Simulation summary

[HSE06 hybrid DFT] HoIn15Sb16 (Cm, #8) (remark: 4f levels left out): computed band gap = 0.62 eV
[GGA-PBEsol] HfPtGe (Pnma): density = 14.95 g/cm³, energy above competing phases = 21 meV/atom, states at Fermi level = 0.07 per eV per atom
[r2SCAN meta-GGA] Cu3AsSe4 (Pmn21, #31): density = 5.66 g/cm³, energy above competing phases = 8 meV/atom, cohesive energy = 3.27 eV/atom, states at Fermi level = 0.17 per eV per atom; vs observed: Cu3AsSe4 (sphalerite): density 5.61 g/cm³ (experimental)
[r2SCAN+rVV10] (013) CsAu2Bi2 surface (P21/m, #11): surface energy = 0.48 J/m2
[r2SCAN meta-GGA] TmV3O9 (C2/c) (remark: 4f moments left out): net moment = 0.00 μB/atom
[r2SCAN meta-GGA] (20-25) Ta6Zn7 surface (R-3m, #166): work function = 4.26 eV
[r2SCAN meta-GGA] Na2Ti6O13 (C2/m, #12): computed least direct gap = 3.46 eV; vs observed: band gap 3.5 eV (powder)
[r2SCAN meta-GGA] RbLaW2O8 (C2/m): net moment = 0.00 μB/atom
[r2SCAN+U] NaCr3O8 (C2/m, #12): bulk modulus = 45 GPa
[r2SCAN+rVV10] (10-1) CaZn2Si2 surface (C2/m, #12): surface energy = 0.94 J/m2
[r2SCAN meta-GGA] CsTbW2O8 (C2/c, #15), neutral W vacancy (remark: 4f moments left out): change of the net moment by a vacancy = 0.00 μB
[r2SCAN with spin-orbit coupling] LiCuIn2Te4 (I-4, #82): split-off energy of the valence edge in r2SCAN = 0.564 eV, spin splitting at the valence edge in r2SCAN = 0.000 meV, spin splitting at the conduction edge in r2SCAN = 0.000 meV, linear coefficient of the conduction edge's spin splitting in r2SCAN = 0.10 eV Å, share of Rashba's pattern in the conduction edge's spins in r2SCAN = 0.00 %
[r2SCAN+rVV10] Cd11Zn4TaTe16 (Cm): volume = 32.8 Å³/atom
[r2SCAN meta-GGA] Pd5Si (C2/m, #12): energy of formation = -0.41 eV/atom
[RPBE] (11-21) ZrSn2 surface (P6222, #180): adsorption energy of N by RPBE = -1.04 eV
[r2SCAN+rVV10] La2I2Br (R-3m, #166): density = 5.68 g/cm³, energy above competing phases = 50 meV/atom, cohesive energy = 4.16 eV/atom, states at Fermi level = 0.54 per eV per atom